4H-GaSe, +2% strain applied along the [11-20] axis by r2SCAN+D3(BJ) -> average transverse strain -0.470 %
NbIn2 in P4/mmm by HSEsol -> average DOS within approximately ±0.2 eV of the Fermi level 0.267 states/eV per atom, ⟨vF⟩ 7.722 10⁵ m/s, G_VRH 34.19 GPa, E_VRH 93.08 GPa, C11 227.2 GPa, C12 37.62 GPa
KAuTe (potassium gold telluride) in P63/mmc, hexagonal by PBEsol -> formation energy per atom -0.6 eV per atom
RbIrS2 in R-3m by r²SCAN -> harmonic mean of the directional hole effective masses 0.859 m₀